Computed values

At the DFT (PBEsol) level, TiGeO4 [I41/a] shows a lowest zone-centre optic mode frequency (negative when imaginary) of 121.2 1/cm. At the r2SCAN meta-GGA level, CoPt2Ni [P2/m] (+1.2% equibiaxial strain in (001)) shows a lowest zone-centre optic mode frequency (negative when imaginary) of 81.70 1/cm.